Computed values

compound  case  method  remark  G(top) − G(bottom) at 25 °C for the two points that set the ωB97M-V barrier [kJ/mol]
HF2⁻-induced splitting of the Si–N bond of the water-solvated silicon nitride cluster Si(OH)3-NH2  3 additional explicit water molecules, 1 M etchant, associative mechanism  B3LYP-D4/C-PCM  this method missed its lab check; ωB97M-V's Si-N barriers are far below those from measured etch rates  28.2
aqueous oxidation of the Ge-Ge bond of GeH3-GeH3 (a cluster model of germanium) by HO2⁻  3 additional explicit water molecules, 1 M etchant, single-step oxidation  B3LYP-D4/C-PCM  this method missed its lab check; ωB97M-V's barriers for Ge and SiGe are far above those from measured etch rates  113.0